We ran AM05 on Rh$_{7}$Al (space group Fm-3m, No. 225) and found that its calculated energy gap is 0.00 eV. We ran evGW0@r2SCAN on InAlAs2 (space group P3m1) (-3% biaxial strain in the (11-20) plane, other dimensions held) and found that its calculated energy gap is 1.62 eV.